First-principles data

1. stannite Cu₂HgGeS₄ (I4̄2m, tetragonal), gold on the mercury site (Au_Hg), 1 in every 4 substituted: HSE calculated widest gap in the density of states around EF 1.070 eV, calculated HOMO-LUMO gap 0.000 eV; vs expt.: undoped Cu2HgGeS4 (high-temperature orthorhombic, Pmn21): band gap 1.6 eV